DFT results

Task: estimate the r²SCAN on HSE06 geometries result for a defect pair of a magnesium dopant on a silicon site and a scandium dopant on a silicon site in 4H-SiC (4H polytype, charge +1, spin 2, on the hexagonal site of Si and the quasi-cubic site of Si, about Cs symmetry, nucleus: C with 3 Si at 1.86 to 1.88 Å and 1 Sc at 2.16 Å, with the most spin) (remark: the ground state is unsure).
Answer: Voronoi spin population of the atom 0.552 electrons

Task: estimate the r²SCAN+rVV10 result for 16-formula-unit rock-salt MgO supercell with 1 B_Mg and 1 N_O (minimum-energy configuration among those sampled, fully optimized, Cm symmetry, a ≤ b ≤ c in pseudocubic notation) (remark: not checked against measurements).
Answer: lattice parameter along the a axis 4.190 Å, cell length b 4.206 Å, lattice parameter c 4.206 Å, cell volume divided by the number of formula units 18.53 Å3 and maximum absolute deviation of the lattice angles α, β, γ from 90° 0.6 °